{"formula": "four-coordinate vacancy in polar HfO2 at a relative chemical potential Δμ(O) of −1 eV", "xc": "VASP (PBEsol, Makov-Payne)", "relaxation energy (1st e⁻) [eV]": 1.15, "E_opt of the first trapped electron [eV]": 3.09, "effective electron correlation energy U [eV]": 0.190, "binding energy [eV]": 0.000}